Calculated properties

When tetragonal Hf2BiNaO6 (No. 99) is calculated with PBE, the effective mass of electrons is 0.97 m_0.
When La2PbSnO6 (R-3) is calculated with PBEsol, the effective mass of electrons is 1.05 m_0.
We ran PBEsol on monoclinic ZnCd6S7 (No. 8) (+2.25% shear strain between [100] and [010]) and found that its effective mass of electrons is 0.12 m_0.
When a freestanding sheet of Ge2PBr (+2% biaxial strain in its plane) is calculated with r²SCAN, the effective mass of electrons is 0.18 m_0.
We ran WC on tetragonal PbCsBr2Cl (No. 123) (-0.8% biaxial strain in the (100) plane) and found that its effective mass of electrons is 0.19 m_0.
When unstrained CdS (wurtzite, P63mc) is measured, the electron mass is 0.21 m_e (300 K). We ran PBE+D3(BJ) on wurtzite CdS (P63mc) (+4.5% shear strain between [11-20] and [0001]) and found that its effective mass of electrons is 0.12 m_0.
When rhombohedral Sc2YLaO6 (No. 155) is calculated with LAK, the effective mass of electrons is 0.94 m_0.
In experiments on MoS2 (P63/mmc), the electron mass is 0.85 m_e (approximate, electron-doped surface layer, density of order 1e13 cm-2, ARPES). We ran LDA on rhombohedral molybdenum disulfide and found that its effective mass of electrons is 0.58 m_0.
When trigonal GeSiP2 (No. 156) (at 2 GPa) is calculated with LDA, the effective mass of electrons is 0.41 m_0.
We ran PBE on monoclinic NbYMg2O6 (No. 9) (remark: doubtful) and found that its effective mass of electrons is 4.43 m_0.
When trigonal W2Se3Te (No. 156) (+2% biaxial strain in the (0001) plane, other dimensions held) is calculated with PBE+D3(BJ), the effective mass of electrons is 0.46 m_0.
We ran PBE+U on MnZnOS (P3m1) and found that its effective mass of electrons is 0.16 m_0.
We ran PBE+D3 on monoclinic In2GeSiO7 (No. 8) (-3% biaxial strain in the (001) plane) and found that its effective mass of electrons is 0.30 m_0.
When rhombohedral ZnCdC2S6 (No. 148) is calculated with PBE, the effective mass of electrons is 0.52 m_0.
We ran PBE on triclinic WInAl5O12 (No. 1) (+1% biaxial strain in the (001) plane) and found that its effective mass of electrons is 2.98 m_0.
We ran PBE on orthorhombic cadmium diphosphide and found that its effective mass of electrons is 0.53 m_0.
We ran r²SCAN on tetragonal PZT 50/50 (No. 123) (at 6 GPa) (remark: doubtful) and found that its effective mass of electrons is 0.79 m_0.
We ran GLLB-SC on monoclinic HgCd3S2Se2 (No. 6) and found that its effective mass of electrons is 0.09 m_0.
When trigonal LiNa3S4 (No. 164) (+2.4% biaxial strain in the (0001) plane, other dimensions held) is calculated with PBEsol, the effective mass of electrons is 0.79 m_0.
We ran PBEsol on hexagonal MoSeTe (No. 187) (remark: doubtful) and found that its effective mass of electrons is 0.46 m_0.
We ran AM05 on HfZr3O8 (P-4m2) (-4.5% biaxial strain in the (001) plane) (remark: doubtful) and found that its effective mass of electrons is 0.99 m_0.
When monoclinic Sn4Cs2Cl5Br5 (No. 8) is calculated with PBEsol, the effective mass of electrons is 0.63 m_0.
When rhombohedral SiSn (No. 160) (-1% biaxial strain in the (0001) plane) is calculated with PBE (remark: doubtful), the effective mass of electrons is 0.03 m_0.
When Sn2GeSiO8 (Pm) (+1.5% biaxial strain in the (001) plane, other dimensions held) is calculated with PBEsol, the effective mass of electrons is 0.21 m_0.
When monoclinic GeSiN2O (No. 4) (+3% biaxial strain in the (100) plane) is calculated with GLLB-SC, the effective mass of electrons is 0.42 m_0.
When hexagonal GaInZn4O7 (No. 194) (-1.2% biaxial strain in the (0001) plane) is calculated with r²SCAN, the effective mass of electrons is 0.20 m_0.
When MgHg2Zn3Se6 (P31m) is calculated with LDA, the effective mass of electrons is 0.06 m_0.
When NaLiNb2O6 (R3) is calculated with r²SCAN, the effective mass of electrons is 1.20 m_0.
When hexagonal TiSiC2 (No. 186) is calculated with r²SCAN, the effective mass of electrons is 0.66 m_0.
When rhombohedral B2NP (No. 160) is calculated with PBE, the effective mass of electrons is 0.41 m_0.
We ran PBEsol on Al3Nb3N8 (Pm) (remark: doubtful) and found that its effective mass of electrons is 1.54 m_0.
We ran mBJ on orthorhombic Ge5Si (No. 44) (-0.75% biaxial strain in the (001) plane) (remark: doubtful) and found that its effective mass of electrons is 0.15 m_0.